Computed values

1. MnSrP2 (P4/nmm, no. 129): PET-OMat-S (machine-learned potential) (remark: not the ground state) volume 19.0 Å³ per atom